r²SCAN gives a freestanding nanowire (growth direction [110], diameter 0.48 nm) of metallic silver (Ag) in Fm-3m (3 atoms per unit cell, T = 300 K, transport along the wire axis) (remark: not checked against measurements; another spin state competes) a ballistic conductance of 3.00 G₀, a ballistic conductance per cross-sectional area of 1.30 ×10¹⁵ S/m², a ratio to the bulk's ballistic conductance per area of 1.43 and a ratio to the bulk's conductivity (at the same constant relaxation time) of 1.10.
PBEsol predicts that LiMg2Ga in Fm-3m (DFT-r2SCAN optimised crystal structure) has a mean Fermi velocity of 7.29 ×10⁵ m/s.